Compound & Symmetry & Method & Cell volume per atom [A^3/atom] \\
\hline
AlZn$_2$La$_3$Mg$_3$ & P$\bar{6}$2m & DFT-r2SCAN & 25.7 \\
Al$_2$AgSe$_3$I & Cm & OFR2 & 26.8 \\